First-principles data

Task: estimate the r²SCAN result for SrCPH$_6$I$_3$ (space group Pm, no. 6).
Answer: hole mass (at 4° from [101]) 0.83 m_e, hole mass (at 4° from [10−1]) 1.7 m_e and hole mass (along b) 8.0 m_e

Q: What does r²SCAN give for AlGaAu (space group F$\bar{4}$3m, no. 216)?
A: The electrons per atom (filled shells, Au 5d) is 9.5, the band centre from the Fermi level (filled shells, Au 5d) is -6.13 eV, the electrons per atom (filled shells, Ga 4s) is 1.2, the band centre from the Fermi level (filled shells, Ga 4s) is -6.75 eV, the electrons per atom (filled shells, Ga 4p) is 2.3 and the band centre from the Fermi level (filled shells, Ga 4p) is -3.78 eV.

Q: What does r²SCAN give for Sn$_2$Ac$_2$O$_7$ (space group Fd$\bar{3}$m, no. 227)?
A: The volume is 14.8 Å³/atom.

Q: What does r²SCAN give for Zn$_2$Cu$_2$Hf (space group Pmmn, no. 59)?
A: The interband ε2 (0.5 eV) is 88, the interband ε2 (0.75 eV) is 44, the interband ε2 (1 eV) is 30, the interband ε2 (1.25 eV) is 24, the interband ε2 (1.5 eV) is 22 and the interband ε2 (2 eV) is 11.

Task: estimate the r²SCAN result for Pd$_2$Ca$_6$O (space group P2$_1$/c, no. 14).
Answer: states at the Fermi level 0.36 per eV per atom

Q: What does HSE06 give for Sn$_2$KRbAs$_2$ (space group P3m1, no. 156)?
A: The calculated least direct gap is 0.84 eV, the calculated band gap with spin-orbit coupling is 0.79 eV and the calculated least direct gap with spin-orbit coupling is 0.81 eV.

Task: estimate the r²SCAN result for MnNiCuS$_4$ (space group Imma, no. 74).
Answer: electrons per atom (filled shells, Cu 3d) 9.6, band centre from the Fermi level (filled shells, Cu 3d) -2.71 eV, electrons per atom (filled shells, Ni 3d) 8.5, band centre from the Fermi level (filled shells, Ni 3d) -2.83 eV, electrons per atom (filled shells, Mn 3d) 5.3 and band centre from the Fermi level (filled shells, Mn 3d) -3.73 eV

Task: estimate the r2SCAN+rVV10 result for Sc$_3$BiTe$_2$ (space group I4/mmm, no. 139).
Answer: states at Fermi level with spin-orbit coupling 0.62 per eV per atom

Task: estimate the r²SCAN result for AlZn$_2$ (space group P$\bar{3}$m1, no. 164).
Answer: field gradient Vzz (Zn) -1.70 ×10²¹ V/m², field gradient's asymmetry (Zn) 0.00, quadrupole coupling size (Zn) 5.03 MHz, highest NQR line (Zn) 1.51 MHz, field gradient Vzz (Al) 0.40 ×10²¹ V/m² and field gradient's asymmetry (Al) 0.00

Q: What does r²SCAN give for MnCoPtAl (space group F-43m)?
A: The shear modulus is 88.7 GPa, the Young's modulus is 230 GPa, the Poisson ratio is 0.29, the density is 10.5 g/cm³, the hydrostatic bulk modulus is 186 GPa and the universal anisotropy index is 1.1.

Q: What does r²SCAN give for ScRh2PtB (space group P4/mmm)?
A: The reflectance (450 nm) is 57 %, the reflectance (550 nm) is 58 %, the reflectance (633 nm) is 54 % and the reflectance (650 nm) is 55 %.

Task: estimate the HSE06 result for Pd3InP (space group P1).
Answer: calculated band gap with spin-orbit coupling 0.00 eV

Task: estimate the r2SCAN+rVV10 shifted to the HSE06 gap result for C13H12N2O5 (space group P-1).
Answer: refractive index at long wavelengths 1.85, electronic permittivity 3.42, refractive index at 589 nm 2.02, birefringence at long wavelengths 0.446, birefringence at 589 nm 0.680 and onset of direct absorption at 1 per μm 2.26 eV

Q: What does r²SCAN give for CaCs$_2$F$_4$ (space group I4/mmm, no. 139)?
A: The shear modulus is 16.5 GPa, the Young's modulus is 43.3 GPa, the Poisson ratio is 0.31, the density is 4.23 g/cm³, the hydrostatic bulk modulus is 37.8 GPa and the universal anisotropy index is 1.2.

Task: estimate the r²SCAN result for RuRh9Pt2 (space group P4/mmm).
Answer: interband ε2 (0.5 eV) 192, interband ε2 (0.75 eV) 91, interband ε2 (1 eV) 65, interband ε2 (1.25 eV) 53, interband ε2 (1.5 eV) 46 and interband ε2 (2 eV) 30

Q: What does r²SCAN give for GaNi$_2$Dy$_6$ (space group Immm, no. 71)?
A: The elastic constant (C11) is 90.8 GPa, the elastic constant (C12) is 39.9 GPa, the elastic constant (C13) is 54.5 GPa, the elastic constant (C22) is 99.1 GPa, the elastic constant (C23) is 39.4 GPa and the elastic constant (C33) is 98.6 GPa.